Formula	Space group	System	Functional	Remark	Result
Mg8Ag2In	Imm2	-	HSE06	-	DOS within ~0.4 eV of E_F 0.281 states/eV per atom
Sr2PdAg	P4/mmm	La substituting for Sr, 1 in 16	v2-sregTM	-	DOS within ~0.4 eV of E_F 0.535 states/eV per atom
Sn4SiGe3	Pmm2	-	r2SCAN	-	DOS within ~0.4 eV of E_F 0.099 states/eV per atom
BaYIn2	P4/mmm	neutral Ba vacancy, 32-atom cell	HISS	-	DOS within ~0.4 eV of E_F 0.503 states/eV per atom
ZrRh3Zn2	P-3m1	neutral Zn-on-Zr antisite defect, periodic cell with 36 atoms	r2SCAN	-	DOS within ~0.4 eV of E_F 0.375 states/eV per atom
Sc4Se3S	Cmmm	Cl on the Se site (site 2 of 2), 1 of 12 replaced	SG4	-	DOS within ~0.4 eV of E_F 0.534 states/eV per atom
Ti3Mn8Al	P3m1	Hf on the Ti site (next to 3 Al, 12 Mn and 1 Ti), 1 of 9 replaced	HSE06	doubtful: the cells may differ in a second way, such as a distortion that only some of them made, so their differences needn't come from the stated change	DOS within ~0.4 eV of E_F 0.577 states/eV per atom
HfTi2RuO8	Pmmm	Cr on the Ti site (site 2 of 2), 1 of 6 replaced	r2SCAN	not the ground state	DOS within ~0.4 eV of E_F 0.169 states/eV per atom; near-E_F spin polarization -27.96 %; total spin magnetic moment of the cell 9.966 μ_B; maximum spin magnetic moment on a single atom 2.564 μ_B
Ca2Zn7In	C222	Cd substituting for Zn (site 3 of 5), 1 in 21	PBEsol	-	DOS within ~0.4 eV of E_F 0.431 states/eV per atom
Hf2Nb2Ta3TiC8	P1	-	HSE12+SOC	-	DOS within ~0.4 eV of E_F 0.232 states/eV per atom
CuMnO2F2	Cmmm	-	r2SCAN+rVV10	-	DOS within ~0.4 eV of E_F 0.331 states/eV per atom; near-E_F spin polarization 81.92 %; maximum spin magnetic moment on a single atom 3.094 μ_B
ZrNi4Cu	F-43m	Fe on the Ni site, 1 of 16 replaced	HSE06	-	DOS within ~0.4 eV of E_F 0.346 states/eV per atom; near-E_F spin polarization -5.69 %; total spin magnetic moment of the cell 7.408 μ_B; maximum spin magnetic moment on a single atom 3.239 μ_B